First-principles data

- C (space group #166), starting from R3̄m structure 2: LCBOP (force field) (remark: doubtful: it includes the strain energy of another functional's geometry) energy relative to the diamond structure -23.12 meV/atom